formula; case; method; remark; result
low-density a-InGaZnO4 model with ρ = 5.24 g·cm⁻³; O atom (bonded to 1 Ga and 3 Zn at 1.90 to 2.00 Å), melt-quench model no. 4, without defects; r²SCAN; "such values missed their lab check; a learned potential made the glass"; "¹⁷O quadrupolar coupling constant C_Q 1.61 MHz; quadrupolar asymmetry parameter ηQ 0.46"
gas-phase dissociation RuMeF2 → RuMeF + F; -; ωB97M-V//ωB97X-D3(BJ); not checked against measurements; dissociation energy at 0 K 4.68 eV
gaseous GeHBr⁻; doublet, anion of: bromogermylene; ωB97X-D3(BJ); -; ZPE 0.165 eV
Co in place of Si at the Σ = 5 (310) symmetric tilt grain boundary (tilt axis [001]) in fluorite CoSi2; antisite areal density 1/0.89 nm⁻²; GGA-PBEsol; "not checked against measurements; the antisite atom relaxes over 1 Å off that site"; segregation energy at the most stable site, relative to a substitutional site in bulk CoSi2 (negative = favorable segregation) -1.40 eV
P42/nmc tetragonal modification of HfO2; lattice-matched to the polar phase's (001) plane under -2% biaxial strain, in its own preferred orientation by energy; r2SCAN+rVV10; not checked against measurements; computed energy gap 5.06 eV
Al(C2H5)(CH3)* → Al(CH3)* + C2H5* on Al-terminated Al3Ta(110); -; r2SCAN+rVV10//rev-vdW-DF2; this method puts whole depositions too far uphill; reaction energy with each species adsorbed separately 0.30 eV
o-Hf0.5Zr0.5O2 (Pca2₁, polar); Hf16Zr16O64 SQS (one configuration), (111) film strained biaxially by 0%, collective polarization reversal, o-t-o path; DFT-LDA; "the same calculation in r2SCAN+rVV10 missed its lab check; real films switch at far lower fields"; "ideal coercive field from the steepest point of the switching energy profile, forward 14.8 MV/cm; intrinsic coercive field from the maximum slope of the switching path, backward 15.0 MV/cm"
antiparallel PtS2/H-MoTe2 heterobilayer with AbA BaC stacking (PtS2 on top); stacking sequence read from the bottom up, capital letters denote anions, lattice-matched by strain; rev-vdW-DF2 in Quantum ESPRESSO on VASP's geometries; not checked against measurements; electrostatic potential step Δφ across the slab (vacuum above minus below) -323.1 mV
SiSiSi adsorbed on Mo(321); -; r2SCAN+rVV10//rev-vdW-DF2; "the same calculation in rev-vdW-DF2 missed its lab check; an adsorbate's atoms are at most weakly bonded to each other"; energy of formation from SiH4(g) and H2(g) -5.44 eV
polar orthorhombic ZrO2; interstitial chlorine; HSE; "a lower state may be missing; the guest may have taken a host atom's site; a further charge may be stable; this method missed its lab check"; "highest stable defect charge state 1 e; lowest stable net charge -2 e"
amorphous In-Ga mixed oxide with a molar In-to-Ga ratio of 1:5; "O atom (neighbours Ga at 1.89 Å (which has 4 O), Ga at 1.95 Å (3 O), Ga at 2.02 Å (5 O); 2.61 Å from the defect) at an O vacancy (charge +1; the missing O was bonded to 3 Ga; nearest metals Ga at 1.8 Å, Ga at 2.2 Å, Ga at 2.2 Å, Ga at 2.7 Å and Ga at 3.4 Å)"; HSE06 on r2SCAN geometries; "not checked against measurements; a learned potential made the glass; this form is never the stable one in HSE06"; "¹⁷O a_iso -82.0 MHz; smallest-magnitude principal value of the ¹⁷O hyperfine tensor -71.0 MHz; intermediate-magnitude principal value of the ¹⁷O hyperfine tensor -72.0 MHz; principal ¹⁷O HFCC (largest in magnitude) -103 MHz"
Sc_Ti defect at a head-to-tail 90° (101) domain wall in tetragonal PbTiO3; q = -1, defect site (0.5, 0.5, 0.5) in the nonpolar parent cell, 89 Å² of wall per defect; PBEsol on r2SCAN+rVV10 geometries; "not checked against measurements; the periodic cell distorts the wall's potential step; uncorrected for its images' field, which can attract the wall; a lower bound"; "largest overall uphill energy for the domain wall to get past the defect, easier of the two directions 0.165 eV; overall activation energy for the domain wall to cross the defect, harder direction 0.165 eV"
the reaction Al(N(CH3)2)2* + TiCl4* → Al(N(CH3)2)2Cl* + TiCl3* on Al-terminated Al3Ti(110); -; optB88-vdW//rev-vdW-DF2; this method puts whole depositions too far uphill; reaction energy with each species adsorbed separately 0.04 eV
C11b WSi2 with Cl substituted on W sites at the (112)[1-10] symmetric tilt grain boundary; areal solute density 1/0.82 nm⁻²; GGA-PBEsol; not checked against measurements; change in Griffith work of interfacial separation per solute atom (Rice-Wang, negative if embrittling), solute at the energetically preferred site on either fracture surface -4.24 eV
Al replacing Ni at the (101) twin boundary in NiSi with the MnP structure; areal solute density 1/1.01 nm⁻²; RPBE; "not checked against measurements; the solute relaxes over 1 Å off that site"; segregation energy at the most stable site, relative to a substitutional site in bulk NiSi (negative = favorable segregation) -1.46 eV
bare Si(100) slab with p(2×2) dimer buckling; "Cl atom (bonded to Zr, and to Si of the surface; one of 2 alike) of intact adsorbed ZrCl4, 0.85 nm⁻² coverage"; r2SCAN on r2SCAN+rVV10 geometries; "partly dissociated, with a bond stretched by over 18%; at best metastable, as a reacted form is lower"; "atoms-in-molecules (AIM) charge on Cl in the ground state -0.74 e; Bader atomic charge q(Cl) in the core-hole final state, hole charge counted -0.06 e; adsorbate's uptake of Bader electrons in response to core ionisation (overstates the charge transfer) 0.26; range of initial-state Cl 2p3/2 core-level shifts among like atoms (max − min) 0.05 eV"